Task: estimate the r²SCAN on HSE06 geometries result for the ruthenium interstitial in monoclinic HfO2 (charge -1, spin 1/2, about C1 symmetry, nucleus: Hf with 7 O at 2.06 to 2.32 Å and 1 Ru at 2.68 Å, 2.68 Å from the atom with the most spin) (remark: hardly checked against measurements for such a metal; this charge is never the stable one; the isotropic part lacks core polarization).
Answer: ¹⁷⁷Hf Fermi contact hyperfine interaction 8.69 MHz and axial part (A∥ − A_iso)/2 of the ¹⁷⁷Hf hyperfine tensor 1.49 MHz

Q: What does r²SCAN on HSE06 geometries give for a vacancy of O in HfSiO4 [I41/amd] (charge -1, spin 1/2, about Cs symmetry, nucleus: Hf with 7 O at 2.14 to 2.76 Å, with the most spin) (remark: hardly checked against measurements for such a metal; this charge is never the stable one; the orbital term is left out, and may be large; the isotropic part lacks core polarization)?
A: The ¹⁷⁷Hf Fermi contact hyperfine interaction is -49.8 MHz and the axial part (A∥ − A_iso)/2 of the ¹⁷⁷Hf hyperfine tensor is -7.33 MHz.

Task: estimate the PBEsol on HSE06 geometries result for Si on Hf's site in HfZrO4 [Pc] (polar orthorhombic phase, Hf and Zr in alternate (001) planes, charge +1, spin 1/2, about C1 symmetry, nucleus: Hf with 7 O at 2.08 to 2.22 Å, 3.49 Å from the atom with the most spin) (remark: the isotropic part lacks core polarization).
Answer: ¹⁷⁷Hf Fermi contact hyperfine interaction -9.47 MHz and axial part (A∥ − A_iso)/2 of the ¹⁷⁷Hf hyperfine tensor 0.21 MHz